WC run on ZrSnS₄ (space group Cmmm, No. 65) finished: density of states within about 0.2 eV of the Fermi level = 0.099 states/eV per atom
DFT (r2SCAN) run on CuSnF₆ (space group R3̄, No. 148) finished: density of states within about 0.2 eV of the Fermi level = 0.534 states/eV per atom, spin polarisation near the Fermi level = -100 %, largest spin moment on one atom = 0.813 μB
DFT (r2SCAN) run on Mn2CoNi (space group P2/m) finished: density of states within about 0.2 eV of the Fermi level = 1.523 states/eV per atom, mean Fermi velocity = 2.710 10⁵ m/s
DFT (PBE) run on LaB₂C₂ (space group P4/mbm, No. 127), -1% biaxial strain in the (001) plane finished: density of states within about 0.2 eV of the Fermi level = 0.189 states/eV per atom, energy relative to the unstrained cell = 4.294 meV/atom, mean in-plane stress, positive in tension = -5.923 GPa
DFT-LDA run on TiNi₂In (space group Fm3̄m, No. 225), +1.5% biaxial strain in the (001) plane, other dimensions held finished: density of states within about 0.2 eV of the Fermi level = 0.861 states/eV per atom, mean Fermi velocity = 2.797 10⁵ m/s, energy relative to the unstrained cell = 7.125 meV/atom, mean in-plane stress, positive in tension = 5.421 GPa
r²SCAN+rVV10 run on WRuSi (space group P6̄2m, No. 189) (remark: doubtful: the average over energy may be far from the value at the Fermi level itself, and can even change the other way) finished: density of states within about 0.2 eV of the Fermi level = 0.915 states/eV per atom
DFT (PBEsol) run on Ta₃W₂C₅ (space group R3̄m, No. 166), +3.6% shear strain between [1-100] and [11-20] finished: density of states within about 0.2 eV of the Fermi level = 0.335 states/eV per atom, energy relative to the unstrained cell = 9.656 meV/atom, shear stress = 7.956 GPa
DFT (PBEsol) run on tungsten (space group Im3̄m, No. 229) finished: density of states within about 0.2 eV of the Fermi level = 0.460 states/eV per atom, mean Fermi velocity = 8.226 10⁵ m/s, shear modulus (Hill average) = 158.5 GPa, Young's modulus (Hill average) = 408.8 GPa, elastic constant C11 = 547.5 GPa, elastic constant C12 = 212.3 GPa; vs observed: shear modulus 150 GPa, Young's modulus 411 GPa (fiber), C11 522 GPa, C12 203 GPa (bcc, single crystal)
rSCAN run on L10 NiZn finished: density of states within about 0.2 eV of the Fermi level = 0.285 states/eV per atom, mean Fermi velocity = 8.191 10⁵ m/s
DFT (PBE) run on Rh₃Cu₃Al₂ (space group R3̄m, No. 166), at 4 GPa finished: density of states within about 0.2 eV of the Fermi level = 0.733 states/eV per atom
DFT (PBE) run on L10 NbIr finished: density of states within about 0.2 eV of the Fermi level = 0.823 states/eV per atom, mean Fermi velocity = 6.102 10⁵ m/s, Drude plasma energy (mean over directions) = 7.708 eV, Drude plasma energy (in the basal plane) = 7.757 eV, Drude plasma energy (along c) = 7.610 eV, resistivity times mean free path, ρλ (mean over directions) = 5.889 10⁻¹⁶ Ω m²
PBE+D3(BJ) run on CsCl-type LuHg finished: density of states within about 0.2 eV of the Fermi level = 0.672 states/eV per atom, mean Fermi velocity = 5.396 10⁵ m/s
DFT (PBE) run on ferrous chloride (space group R3̄m, No. 166) finished: density of states within about 0.2 eV of the Fermi level = 0.760 states/eV per atom, mean Fermi velocity = 1.638 10⁵ m/s, spin polarisation near the Fermi level = -100 %, largest spin moment on one atom = 3.546 μB; vs observed: ordered moment 4.4 μB (hexagonal, for Fe, neutron diffraction)
DFT-LDA run on Ga₃AlN₂As₂ (space group Cmm2, No. 35), +0.5% biaxial strain in the (001) plane finished: density of states within about 0.2 eV of the Fermi level = 0.124 states/eV per atom
DFT (r2SCAN) run on tantalum diselenide, two-dimensional crystal, +3% uniaxial strain along a shortest lattice vector, other dimensions held finished: density of states within about 0.2 eV of the Fermi level = 0.764 states/eV per atom
DFT (PBEsol) run on HfNb3N4 (space group R-3m) finished: density of states within about 0.2 eV of the Fermi level = 0.427 states/eV per atom
DFT (PBEsol) run on CrMoN₂ (space group Cm, No. 8) finished: density of states within about 0.2 eV of the Fermi level = 0.531 states/eV per atom, mean Fermi velocity = 3.961 10⁵ m/s
DFT (PBE) run on SrAg₂Ga (space group R3̄m, No. 166), on the lattice of SrCu2Ga finished: density of states within about 0.2 eV of the Fermi level = 0.470 states/eV per atom, mean Fermi velocity = 7.031 10⁵ m/s
rev-vdW-DF2 run on Ti₂PtS₄Se₂ (space group P3̄m1, No. 164) finished: density of states within about 0.2 eV of the Fermi level = 0.191 states/eV per atom
DFT (PBE) run on tetragonal CuZr₂ finished: density of states within about 0.2 eV of the Fermi level = 0.610 states/eV per atom, mean Fermi velocity = 3.998 10⁵ m/s
DFT (PBE) run on IrCu6Al (space group R-3m), -1% biaxial strain in the (0001) plane finished: density of states within about 0.2 eV of the Fermi level = 0.508 states/eV per atom
DFT-LDA run on Pt4GeSi3 (space group Pm), -1.2% biaxial strain in the (100) plane finished: density of states within about 0.2 eV of the Fermi level = 0.247 states/eV per atom
RPBE run on NiPb₂ (space group Pnnm, No. 58) finished: density of states within about 0.2 eV of the Fermi level = 0.582 states/eV per atom
DFT-LDA run on Zr₆NiTe₂ (space group P6̄2m, No. 189) finished: density of states within about 0.2 eV of the Fermi level = 0.608 states/eV per atom
DFT (r2SCAN) run on TiGeSi (space group Fdd2, No. 43) finished: density of states within about 0.2 eV of the Fermi level = 0.341 states/eV per atom
DFT (PBE) run on TaS2, sheet, -0.75% biaxial strain in its plane finished: density of states within about 0.2 eV of the Fermi level = 0.726 states/eV per atom, energy relative to the unstrained cell = 1.734 meV/atom, mean in-plane stress, positive in tension = -1.245 N/m
DFT-LDA run on Fe₃CoB₂ (space group Fmm2, No. 42), +1.6% biaxial strain in the (010) plane, other dimensions held finished: density of states within about 0.2 eV of the Fermi level = 0.768 states/eV per atom, spin polarisation near the Fermi level = -0.20 %, largest spin moment on one atom = 1.643 μB, energy relative to the unstrained cell = 8.633 meV/atom, mean in-plane stress, positive in tension = 10.21 GPa
DFT (PBE) run on Y₄PSe₃ (space group Pm3̄m, No. 221) finished: density of states within about 0.2 eV of the Fermi level = 0.400 states/eV per atom, shear modulus (Hill average) = 44.09 GPa, Young's modulus (Hill average) = 112.2 GPa, elastic constant C11 = 197.2 GPa, elastic constant C12 = 24.67 GPa, elastic constant C44 = 27.14 GPa
RPBE run on Cd₃GaN (space group Pm3̄m, No. 221) finished: density of states within about 0.2 eV of the Fermi level = 0.623 states/eV per atom, shear modulus (Hill average) = 13.50 GPa, Young's modulus (Hill average) = 37.49 GPa, elastic constant C11 = 71.41 GPa, elastic constant C12 = 48.77 GPa, elastic constant C44 = 15.18 GPa
DFT (PBE) run on PdAu2In3 (space group R3m), +1.5% biaxial strain in the (0001) plane finished: density of states within about 0.2 eV of the Fermi level = 0.411 states/eV per atom, mean in-plane stress, positive in tension = 1.350 GPa
SCAN run on indium arsenide (space group P4/mmm, No. 123), on the lattice of InSb finished: density of states within about 0.2 eV of the Fermi level = 0.514 states/eV per atom
revTPSS run on TaNb₄N₅ (space group C2/m, No. 12), at 15 GPa finished: density of states within about 0.2 eV of the Fermi level = 0.361 states/eV per atom